{"formula": "monoclinic Ca4H6BrCl", "sg": "C2/m", "xc": "DFT-LDA", "remark": "doubtful: it includes the strain energy of another functional's geometry", "enthalpy of mixing ΔH_mix from the P-3m1 end members Ca2H3Br and Ca2H3Cl [meV atom⁻¹]": 3.097}